Compound; Space group; System; Method; Atomic volume [Å3/atom]
Cr5Pt; Cmmm; -; PET-OMat-S (machine-learned potential); 13
La2TiNbGe2; P-4m2; +1% biaxial strain in the (001) plane; HISS; 24